Calculated properties

Calculations on H adatom on the Ru(0001) surface with an initial NH areal density of 5.9 nm⁻² (surface cell area 1.02 nm²) with rev-vdW-DF2 yield a minimum bond length from adsorbed-species hydrogen to surface ruthenium of 1.85 Å.